Simulation summary

gas-phase abstraction TaH3Cp2 + CH3 → TaH2Cp2 + CH4 by PBE0-D3(BJ)//ωB97X-D3(BJ) (remark: the same calculation in ωB97M-V missed its lab check on activation energies; strong spin-orbit coupling is left out) → activation enthalpy at 298 K (from separated reactants, doublet path) -1.2 kJ/mol
SiO<sub>2</sub> (amorphous, surface OH: 4.1 nm⁻²), band of the symmetric C-H stretch of CH3 bonded to Si (2 modes per cell) at the reacting site after the step O-H* + SiMe3(OMe) → O-SiMe2(OMe)* + CH4, 1.5 nm² cell by rev-vdW-DF2 (remark: not checked against measurements; one small patch, and a learned potential made the glass; the product may have lower forms) → infrared intensity (per cell, field normal to the surface) 0.8 km/mol
elementary step Ni(CH<sub>2</sub>CHCH<sub>2</sub>)<sub>2</sub>* → Ni(CH<sub>2</sub>CHCH<sub>2</sub>)* + CH<sub>2</sub>CHCH<sub>2</sub>* on NiAl(110) (Al/Ni termination) precovered with 5.3 C<sub>2</sub>H<sub>5</sub> per nm², 0.94 nm² cell by rev-vdW-DF2 (remark: this method missed its lab check on clean surfaces' barriers; the layer has a lower arrangement that the search missed; the layer rearranges into a higher form than its reference, and a lower one may exist) → activation barrier from the adsorbed reactant 1.69 eV, energy of the transition state relative to the gas-phase reactant 1.22 eV
ZnSe:Na (F-43m, N_Na = 6.9×10²⁰ cm⁻³, 3.12% of Zn sites), periodic array of neutral dopants, at the undoped r2SCAN lattice, no spin-orbit coupling by TASK on r2SCAN geometries (remark: the same calculation in HSE06 missed its lab check) → rise of the absorption edge 0.281 eV, optical effective mass of the holes 0.787 m_e, unscreened plasma energy 1.10 eV
GaN, Cd-Ga pair (Cd<sub>Ga</sub>–Ga<sub>i</sub>), charge +2, atom: Ga with 4 N at 1.85 to 2.06 Å, 1 Cd at 2.40 Å and 3 Ga at 2.55 to 2.66 Å, part of the defect by PBEsol ΔSCF on r2SCAN geometries (remark: such values missed their lab check, which had only other elements) → core-level Ga 2p binding-energy shift (relative to the perfect crystal) 1.69 eV
low-density non-crystalline InGaZnO<sub>4</sub> (mass density 5.53 g/cm³), H atom (neighbours Zn at 1.61 Å (which has 3 O), In at 2.13 Å (4 O); nearest O at 2.50 and 2.81 Å) at an O vacancy with one H 2.6 Å away (charge 0; as H on metal; the missing O was bonded to 1 Ga and 3 Zn; the metals nearest to the vacant site are Ga at 2.0 Å, Zn at 2.3 Å, Zn at 2.6 Å, Zn at 2.8 Å and Zn at 3.3 Å) by r2SCAN meta-GGA (remark: a learned potential made the glass; the structure isn't a minimum in HSE06; it may ionize in a larger cell; this form is never the stable one in HSE06) → net s spin on the atom (in its PAW sphere) 0.006 electrons
bare germanium (001) wafer surface, 2×1 reconstructed, reaction GeH4(g) → GeH3* + H* (dissociative adsorption; GeH3 goes to the B atom and H to the Ge atom) at the two atoms of one dimer (bare Ge and bare B), 2.56 nm² cell by rev-vdW-DF2//r2SCAN+rVV10 (remark: r2SCAN+rVV10 missed its lab check on barriers; a barrierless path may exist; one fragment hasn't reached its own site; other bonds change too; the saddle may be that of another motion) → reverse barrier 0.97 eV
(10-10) face of β-Si<sub>3</sub>N<sub>4</sub> (4.5 NH<sub>2</sub> + 4.5 NH per nm²) after adsorption of 6.0 HF per nm², 1.32 nm² cell by r2SCAN+rVV10 (remark: from a provisional projection) → mean H-N ICOHP (added H bonded to 1 N) -8.62 eV, mean H-N bond order ICOBI (added H bonded to 1 N) 0.82